Simulation summary

Calculations on SrCaGe in Pnma with HSE06 yield a calculated energy gap of 0.85 eV. Calculations on Rh₂Si₃Te₃ in R3̄ with HSE06 yield a calculated energy gap of 0.93 eV. With r2SCAN+rVV10, we obtain for RaCl₂ in Pnma a net spin moment of 0.00 μB per atom. With r2SCAN+rVV10, we obtain for CsGe8Nb32Te32 in P4/m an enthalpy of formation of -0.60 eV/atom. Calculations on LaTiSbO6 in P312 with r2SCAN yield a bulk modulus of 145 GPa. Calculations on alpha-ZnCl₂ with HSE06 yield a net spin moment of 0.00 μB per atom. With r2SCAN+U, we obtain for Ca₂AgCu₆Pt₇O₂₄ in P1̄ a bulk modulus of 206 GPa. Calculations on fluorite-type SnO2 in Fm-3m with HSE06 yield a net spin moment of 0.00 μB per atom.